Computed values

| Formula | Theory | Separation work [J/m²] | Shortest interatomic distance across the interface [Å] | Interfacial dipole [eV] |
|---|---|---|---|---|
| monoclinic AlGa3N4(010) [wurtzite (11-20)]/cubic AlAs(110) junction | r2SCAN+rVV10 | 1.35 | 1.86 | -0.211 |